First-principles data

| Formula | Space group | System | Theory | Remark | Energy of formation [eV] |
|---|---|---|---|---|---|
| K4AgAuP2 | C2/m | neutral Ag vacancy, 32-atom cell, from the pure elements | SevenNet-0 (machine-learned potential) | - | 0.87 |
| YbCu2 | P63/mmc | neutral Yb vacancy, 36-atom cell, Yb-rich | PET-OMat-S (machine-learned potential) | - | 1.23 |
| BeTi | Pm-3m | neutral Ti-on-Be antisite, 64-atom cell, Be-rich | PBEsol | doubtful | 2.03 |
| Ca₄Al₃Si | Pmm2 | neutral aluminum-on-silicon antisite defect (AlSi), vs. pure elements, 32 atoms/cell | HSE06 | doubtful: it includes the strain energy of another functional's geometry | 0.77 |
| Ti₂AlN | R3m | neutral titanium vacancy (VTi) (site 2 of 2), vs. pure elements, 28 atoms/cell | MS-B86bl | doubtful: it includes the strain energy of another functional's geometry | 3.45 |
| VFe₄Al₃ | P4/mmm | neutral vanadium vacancy (Vac_V), vs. pure elements, 32 atoms/cell | PBEsol | - | 4.42 |
| YSc₄InN₆ | P3̄m1 | neutral scandium vacancy (VSc) (site 2 of 2), vs. pure elements, 36 atoms/cell | MACE-MPA-0 (machine-learned potential) | - | 7.35 |
| MgInAl | I4mm | neutral Mg-on-Al antisite, 27-atom cell, from the pure elements | LDA | doubtful: it includes the strain energy of another functional's geometry | -0.32 |
| YMn8Fe4 | I4/mmm | neutral Fe-on-Mn antisite (14-fold site), 26-atom cell, from the pure elements | PET-OMat-S (machine-learned potential) | - | 0.21 |
| Nb₄InTe₄Se₄ | F4̄3m | neutral niobium-on-selenium antisite defect (NbSe), vs. pure elements, 52 atoms/cell | PBEsol | doubtful: the cells may differ in a second way, such as a distortion that only some of them made, so their differences needn't come from the stated change | 3.98 |
| ZrPtSi | P6₃mc | neutral platinum vacancy (VPt), vs. pure elements, 36 atoms/cell | HSE06 | doubtful: it includes the strain energy of another functional's geometry | 3.12 |
| YGaAl₆N₈ | P4̄2m | neutral aluminum vacancy (VAl) (site 1 of 3), vs. pure elements, 32 atoms/cell | mBEEF | doubtful: it includes the strain energy of another functional's geometry | 7.55 |
| AcBr₂I | Cmcm | neutral bromine self-interstitial (Brᵢ), vs. pure elements, 24 atoms/cell | rVV10 | doubtful | 1.24 |
| MgY₅Sc₄ | P4/mmm | neutral yttrium vacancy (VY) (site 3 of 3), vs. pure elements, 40 atoms/cell | BEEF-vdW | doubtful: it includes the strain energy of another functional's geometry | 1.82 |
| Au₆Zn₈Sn | R3̄ | neutral interstitial nitrogen atom (Nᵢ), vs. pure elements, 30 atoms/cell | PET-OMAD-S (machine-learned potential) | - | 1.36 |
| LiBaP | P63/mmc | neutral P vacancy, 24-atom cell, from the pure elements | PBEsol | - | 3.66 |